At the r2SCAN level, Pb2DyTaO6 (R3) shows a formation energy from the elements of -2.60 eV atom⁻¹.

According to r2SCAN, YCu3Al2 (Cmmm) has a formation energy from the elements of -0.45 eV atom⁻¹.

At the r²SCAN+rVV10 level, Cs2GeTe2S (C2/m) shows a formation energy from the elements of -0.92 eV atom⁻¹.

At the HSE06 level, Cd1 Ge1 O5 Si1 (C2/c) shows a formation energy from the elements of -2.02 eV atom⁻¹.